Simulation summary

ordered W0.25Mo0.75S0.25Te1.75 in Pm was studied in DFT-LDA (remark: doubtful: it includes the strain energy of another functional's geometry), where its E_form equals -0.28 eV per atom.